r2SCAN+rVV10 gives the reaction Si-O + H2 → Si-H + H-O of one molecule with one Si-O bond in a-SiO_x with x = 1.75 (simulation cell: Si₄₀O₇₀) (at one 1.65 Å bond picked for a low transition state, with the attacked Si bonded to 3 O and 1 Si, and the leaving O to 2 Si at an angle of 135° to the bond, in the product) (remark: the glass is a bond-switching model) a distance from the attacked Si to the leaving O of 2.95 Å, a distance from the attacked Si to the molecule's attacking H of 1.47 Å, a distance from the molecule's attacking H to the transferred H of 3.03 Å and a distance from the leaving O to the transferred H of 0.97 Å.

r2SCAN+rVV10 predicts that the reaction Si-O + CH3OH → Si-OCH3 + H-O of one molecule with one Si-O bond in Si₃₂C₁₆O₄₈H₃₂ model of organosilicate glass (SiCOH) in which one bridge in four is CH₂ (in the product state after cleavage of one typical Si–O bond (length 1.62 Å, Si–O–Si angle 128°, Si center bound to 4 O, departing O to 2 Si)) (remark: the glass is a bond-switching model) has a distance from the attacked Si to the leaving O of 3.60 Å, a distance from the attacked Si to the molecule's O of 1.63 Å, a distance from the molecule's O to the transferred H of 1.61 Å and a distance from the leaving O to the transferred H of 0.98 Å.

r2SCAN+rVV10 gives the reaction Si-O + HBr → Si-Br + H-O of one molecule with one Si-O bond in non-crystalline La₂Si₂O₇ (at the top of the reaction barrier for one typical 1.66 Å bond, first shell of attacked Si: 4 O, of departing O: 2 Si, starting angle at O 118°) (remark: a learned potential made the glass; other bonds change too; the highest of 3 saddles; a higher saddle may lie on the way) a distance from the attacked Si to the leaving O of 1.66 Å, a distance from the attacked Si to the molecule's Br of 3.11 Å, a distance from the molecule's Br to the transferred H of 1.49 Å and a distance from the leaving O to the transferred H of 1.61 Å.

r2SCAN+rVV10 gives the reaction Si-O + H2S → Si-SH + H-O of one molecule with one Si-O bond in amorphous SiOCN with 11 at.% H (Si₄₀O₄₀N₁₈C₁₀H₁₄ model) (at one 1.68 Å bond picked for a low product, with the attacked Si bonded to 2 O, 1 N and 1 C, and the leaving O to 2 Si at an angle of 153° to the bond, in the product) (remark: the glass is a bond-switching model) a distance from the attacked Si to the leaving O of 2.88 Å, a distance from the attacked Si to the molecule's S of 2.13 Å, a distance from the molecule's S to the transferred H of 3.04 Å and a distance from the leaving O to the transferred H of 0.97 Å.